1. gaseous SiH2F(NsBu2), name: (di-sec-butylamino)fluorosilane: G0W0@ωB97X-D3(BJ)//ωB97X-D3(BJ) E<sub>B</sub> of occupied level 1 (numbered from the HOMO, degenerate levels grouped) 8.8 eV, E<sub>B</sub> of occupied level 2 (numbered from the HOMO, degenerate levels grouped) 11.3 eV, E<sub>B</sub> of occupied level 3 (numbered from the HOMO, degenerate levels grouped) 11.8 eV, E<sub>B</sub> of occupied level 4 (numbered from the HOMO, degenerate levels grouped) 12.1 eV, E<sub>B</sub> of occupied level 5 (numbered from the HOMO, degenerate levels grouped) 12.2 eV, E<sub>B</sub> of occupied level 6 (numbered from the HOMO, degenerate levels grouped) 12.6 eV
2. aluminum [Fm-3m, No. 225], Ir<sub>Al</sub>: RPBE on r2SCAN geometries (remark: not checked against measurements) solution energy of Ir relative to bulk Ir -1.82 eV
3. zinc-blende GeSi, Sr<sub>Si</sub>, host modeled as ordered, neutral charge state, relaxed off-site geometry similar to Sr_i + neighboring vacancy, 1E20 defects/cc, temperature 300 K, relaxation-time approx.: r2SCAN + T-matrix and Boltzmann transport (remark: this method missed its lab check; rough, as its electronic state depends on the k-points; the real, disordered material conducts heat much less well; rough, as an atom is too loosely held to be harmonic; sensitive to a small gap between the defect's levels) frequency up to which the spectral thermal conductivity integrates to 50% of κ<sub>lat</sub> 1.4 THz, MFP below which phonons contribute 50% of the lattice thermal conductivity 240 nm
4. hydroxylated (0001) surface of hexagonal La<sub>2</sub>O<sub>3</sub> with 10.0 OH groups per nm², O atom (in C3H7AlO; bonded to C and Al) of the adsorbed product of the step O-H* + O-AlMe(OiPr)* → (O)2Al(OiPr)* + CH4 (earlier: AlMe2(OiPr) monomer binds at O-H and loses Me as CH4), coverage 0.83 × 10¹⁴ cm⁻²: HSE06 ΔSCF on r2SCAN+rVV10 geometries (remark: its lab check passed, but had no case like this; one of several forms of this termination; the surface is metastable, as it has a lower form; the substrate's O line converged slowly; the product may have lower forms; a little less sure, as it converged slowly) binding energy offset of the oxygen 1s photoemission peak from the substrate's own peak 2.94 eV
5. nitrogen on the oxygen site with added hydrogen near the interface of a-SiO<sub>2</sub> on a-InGaZnO<sub>4</sub>, 3.0 Å into the a-InGaZnO<sub>4</sub> from interface 1: r2SCAN (remark: one site in one model; includes a wider rearrangement of the stack; its depth differs with its charge; the passivant doesn't stay bonded at the defect; not checked against measurements) energy required to remove the H atom to a free neutral atom at fixed defect charge +1 3.54 eV
6. Ni<sub>2</sub>Al<sub>3</sub> [P-3m1, No. 164], vacancy-assisted Pt migration, substitutional on the Ni site, paired with V_Ni: RPBE on r2SCAN geometries (remark: not checked against measurements) vacancy–solute binding energy, positive for attraction 0.09 eV
7. corundum (alumina), Zn<sub>Al</sub>-C<sub>O</sub> complex, charge +2, spin 1/2, about C1 symmetry, nucleus: Zn with 3 O at 1.85 to 2.13 Å and 1 C at 2.11 Å, part of the defect, 2.11 Å from the atom with the most spin: DD-PBE0 on HSE06 geometries (remark: the isotropic part lacks core polarization) isotropic part of the zinc-67 hyperfine coupling 47.5 MHz, axial hyperfine parameter b(⁶⁷Zn) (where A∥ = a + 2b) 4.86 MHz
8. an extra W atom in hydrogenated amorphous carbon (a-C:H) with 36% H, mean over cells' lowest sites: r2SCAN (remark: not checked against measurements; the glass is a bond-switching model; an electronic state is unsure) transition level ε(0/+1) measured from the VBM 0.13 eV
9. zinc-blende cadmium telluride, H<sub>i</sub>-In<sub>Cd</sub> complex, charge 0, atom: Te with 1 In at 2.83 Å and 3 Cd at 2.86 to 2.87 Å, 2.8 Å from the defect: r2SCAN ΔSCF (remark: such values missed their lab check, which had only other elements) binding-energy shift of the Te 3d photoemission peak from its position in the defect-free material 0.09 eV, initial-state Te 3d binding-energy shift with respect to the pristine crystal 0.13 eV, final-state contribution to the Te 3d core-level shift relative to the perfect crystal -0.04 eV
10. dissociation of adsorbed CH<sub>3</sub>CH<sub>2</sub>I into adsorbed CH<sub>3</sub>CHI and H on Rh(111) with 1.9 preadsorbed Cp ligands per nm², in-plane cell area 1.57 nm²: r2SCAN+rVV10//rev-vdW-DF2 (remark: the same calculation in rev-vdW-DF2 missed its lab check on clean surfaces' barriers; only an estimate, as no saddle converged; the slab's lower magnetic state isn't used; a reactant or product has no intact minimum; the clean surface's cell may differ in width; the clean surface's value is doubtful; further bonds break past the saddle) difference in gas-referenced transition-state energy between the covered and clean surfaces (covered − clean) 0.25 eV
11. bare Ru(0001), band of the antisymmetric C-H stretch of CH3 bonded to N (the highest in wavenumber of 3 such; 2 modes per cell) at the reacting site after the step Ta(NMe2)5 → Ta(NMe2)4* + NMe2*, 1.0 nm² cell: PBEsol (remark: another conformer than in r2SCAN+rVV10; the product may have lower forms) average length of the stretching bonds 1.098 Å
12. the aqueous half-reaction [Ni(NH3)6]³⁺ + e⁻ ⇌ [Ni(NH3)6]²⁺: LC-ωPBE-D3(BJ)/SMD//B3LYP-D4 with no outer waters and a literature proton hydration energy (remark: the same calculation in ωB97M-V/SMD missed its lab check; the method's mean absolute error on like measurements is 0.44 V) standard redox potential (vs. SHE) 1.51 V
13. NiCl<sub>2</sub>/NiSi(010) (Ni/Si-terminated, axis convention b < a < c): optB88-vdW//rev-vdW-DF2 (remark: the same calculation in rev-vdW-DF2 missed its lab check; some starts fell apart, so it may be short-lived) E<sub>ad</sub> (negative = bound) -3.70 eV, formation energy with Ni(s), HCl(g) and H<sub>2</sub>(g) as reference states -2.43 eV
14. substitutional Hf on the N site (Hf_N) in freestanding monolayer h-BN: HSE06 (remark: the same atoms are lower as another defect; such sites, shapes and spins missed their lab check) M<sub>tot</sub> (spin only, q = 0) 1 μB, d<sub>NN</sub>(Hf–B), q = 0 2.27 Å, net Bader charge of Hf in the 0 charge state 0.98 e, M<sub>tot</sub> (spin only, q = -1) 0.0 μB, d<sub>NN</sub>(Hf–B), q = -1 2.27 Å, net Bader charge of Hf in the -1 charge state 0.74 e
15. single WSe<sub>2</sub> sheet, one impact of a neutral 5 eV H atom, incident along the normal, aimed at a point 0.1 Å from the highest W atom, on a line that passes 1.84 Å from Se at the top and 1.87 Å from Se at the top, slab at 0 K: r2SCAN molecular dynamics (remark: the error in the total energy is over a tenth of the energy lost; one trajectory, not a mean) kinetic energy of the atoms remaining in or on the target in the last MD frame (88 fs) 0.09 eV, rise in the system's potential energy when the run ends at 88 fs 0.06 eV, time-integrated power lost through damping to the surrounding solid at the end of the 88 fs trajectory 0.00 eV
16. hydroxylated monoclinic HfO2(001), with 7.6 bridging OH per nm², reaction O-H* + AlEt3 → O-AlEt2* + C2H6 (first ligand exchange), 1.06 nm² cell: r2SCAN+rVV10 zero-point energy correction to the activation barrier from the adsorbed state -0.09 eV, zero-point energy correction to the transition-state energy relative to the separated reactants -0.05 eV, ΔZPE of adsorption prior to reaction 0.04 eV, zero-point contribution to the reaction energy, with reactants and products each at infinite separation 0.03 eV
17. indium zinc oxide (amorphous, 1 In per 3 Zn), Zn atom (bonded to 4 O; 3.91 Å from the defect) at interstitial H (charge -1; as a hydroxyl; nearest metals In at 2.5 Å, Zn at 2.5 Å, Zn at 2.6 Å, Zn at 2.6 Å and Zn at 2.7 Å): LAK on r2SCAN geometries (remark: such values missed their lab check; a learned potential made the glass; it may ionize in a larger cell; metals trap two of the electrons, and in HSE06 such forms are almost never as stable as charge +1; includes a lasting rearrangement of the glass; the sign means little, as η is near 1) ⁶⁷Zn quadrupole coupling C_Q (eQV_zz/h) -22.6 MHz
18. V_O + F near the interface of a-ZrO<sub>2</sub> on a-Al<sub>2</sub>O<sub>3</sub>, 0.1 Å into the a-Al<sub>2</sub>O<sub>3</sub> from interface 1: HISS (remark: one site in one model; not checked against measurements) energy required to remove the F atom to a free neutral atom at fixed defect charge -1 6.37 eV, detachment energy of fluorine as a free atom when the Fermi level lies at the conduction band edge of amorphous ZrO<sub>2</sub> 6.34 eV
19. B substituting for Si at the coincidence interface of tetragonal MoSi2(110) with Si-terminated 3C-SiC(111), substituting for Si 1.1 Å from the interface plane, one solute atom per 0.71 nm², matched at 4:9 surface cells, rotated by 0.1°, SiC strained by -2% and -2.3%: r2SCAN (remark: not checked against measurements; an idealized interface, with no sites tried inside the SiC) impurity segregation energy with respect to a substitutional lattice site in bulk MoSi<sub>2</sub> (negative if bound) 0.14 eV
20. chd adsorbed on Ir(111) precovered with 1.9 hfac per nm², 1.61 nm² cell, chd: 1,3-cyclohexadiene, hfac: hexafluoroacetylacetonate: rev-vdW-DF2 (remark: this method missed its lab check on clean surfaces; the clean surface's cell may differ in width) adsorption energy penalty vs. the clean surface (positive = weaker binding) 0.03 eV
21. InAl<sub>3</sub>As<sub>4</sub> [P-43m, No. 215], Ta<sub>i</sub>, atomically ordered alloy, growth limit most favourable to defect formation, tantalum chemical potential of -0.49 eV measured from the element: r2SCAN with HSE06 band edges (remark: a lower state may be missing; not checked against measurements) ΔE<sub>f</sub>(q = +2) with the Fermi energy at the VBM 2.16 eV, ΔE<sub>f</sub>(q = +1) with the Fermi energy at the VBM 3.27 eV, ΔE<sub>f</sub>(q = 0) with the Fermi energy at the VBM 4.82 eV, ΔE<sub>f</sub>(q = -1) with the Fermi energy at the VBM 6.85 eV, formation energy with the Fermi level at midgap 4.31 eV
22. amorphous InGaZnO<sub>4</sub> (a-InGaZnO<sub>4</sub>), O atom (bonded to 3 Ga; 2.63 Å from the defect) at an O vacancy holding one H (charge -1; as H on metal; the missing O was bonded to 1 In, 2 Ga and 1 Zn; nearest metals Zn at 1.9 Å, Ga at 1.9 Å, In at 2.5 Å, Ga at 2.9 Å and Ga at 3.1 Å): r2SCAN (remark: not checked against measurements; a learned potential made the glass; it may ionize in a larger cell; metals trap two of the electrons, and in HSE06 such forms are almost never as stable as charge +1; includes a lasting rearrangement of the glass; without the cell's charged background, about 0.2 eV higher per unit of positive charge; with the core hole its sign may differ) initial-state O 1s core-level binding energy shift relative to the O average in the defect-free film 0.05 eV, initial-state contribution to the O 1s binding energy shift, referenced to the same atom with no defect present 0.12 eV
23. indium gallium oxide (amorphous, 1 In per 5 Ga), O atom (neighbours Ga at 1.88 Å (which has 4 O), Ga at 1.89 Å (5 O), Ga at 1.91 Å (5 O)), undefected host, quenched structure no. 5, broadening width 1 eV, energies corrected to reproduce the experimental peak in ZnO: LAK with a full core hole on r2SCAN geometries (remark: not checked against measurements; a learned potential made the glass) absorption cross-section at the only O K-edge peak 1.52 Mb
24. reaction MoH2(EtCp)2* + O* → MoH2(cyclo[C(CHCH3)CHCHCHCH])(EtCp)* + OH* on Mo(110) precovered with 9.1 O per nm², in-plane cell area 1.75 nm²: optB88-vdW//rev-vdW-DF2 (remark: the same calculation in rev-vdW-DF2 missed its lab check on clean surfaces' barriers; the clean surface's cell may differ in width) difference in gas-referenced transition-state energy between the covered and clean surfaces (covered − clean) 1.61 eV